First-principles data

compound, space group, theory, shear modulus [GPa], Young's modulus [GPa]
Zn2SnGeAs4, "I-4, no. 82", r2SCAN, 39, 98